DFT-r2SCAN gives the (11-1) surface of Cs2TlGeTe4 (C2) (remark: perhaps lowered by a distortion) a surface energy σ of 0.19 J/m^2.
DFT-r2SCAN gives the (110) surface of BeAl2GeN4 (Pc) (remark: may be polar) a surface energy σ of 2.29 J/m^2.